DFT results

[PBEsol on r²SCAN+rVV10 geometries] polar o-phase (Pca21) ZrO2 (111) film with 3 layers of metal ions and vacuum on both sides, polar axis c, with 4 × (O replaced by 2 F) on each face per 46 Å² cell (remark: not checked against measurements; includes the effect of the field from its faces' net charge; it may have no barrier to the lower form; only metastable): excess energy normalised to surface area, averaged over both sides, taking the crystal and free HF and H2O at 0 K as zero = -0.869 J m-2, total energy referenced to the monoclinic (P21/c) bulk crystal and isolated HF and H2O at T = 0 K = -361.5 meV per cation, reaction energy relative to the bare film per O replaced by 2 F, consuming HF and releasing H2O (negative if favorable) = -1.501 eV
[LDA on r²SCAN+rVV10 geometries] a free-standing (011) film of 7 cation layers cut from polar orthorhombic (Pca21) HfO2, polar axis c, bare (remark: not checked against measurements; includes the effect of the field from its faces' net charge; it may have no barrier to the lower form; only metastable): surface excess energy per unit area relative to the parent crystal, averaged over both sides = 2.013 J m-2, energy above the bulk monoclinic (P21/c) polymorph = 715.2 meV per cation
[one-shot HSE06 on r²SCAN+rVV10 orbitals and geometries] polar o-phase (Pca21) Hf0.5Zr0.5O2 (111) film with 5 layers of metal ions and vacuum on both sides, polar axis c, Hf and Zr in alternate planes, with 4 HF taken up on each face per 45 Å² cell (remark: not checked against measurements; includes the effect of the field from its faces' net charge): surface excess energy per unit area relative to the parent crystal and gaseous HF at 0 K, averaged over both sides = -0.761 J m-2, E − E_ref (ref.: bulk monoclinic P21/c with isolated HF at 0 K) = -149.5 meV per cation, reaction energy per HF taken up by the bare film (negative if exothermic) = -1.456 eV